First-principles data

Compound  Case  Method  Remark  Isotropic ¹¹⁹Sn hyperfine coupling a [MHz]  Axial ¹¹⁹Sn hyperfine coupling b (A∥ = a + 2b) [MHz]
tetragonal rutile SnO2  Zn-N pair (Zn_Sn–N_O), charge 0, spin 1/2, about C1 symmetry, nucleus: Sn with 5 O at 2.03 to 2.08 Å and 1 N at 2.17 Å, 2.17 Å from the atom with the most spin  PBEsol on HSE06 geometries  the isotropic part lacks core polarization  233  5.29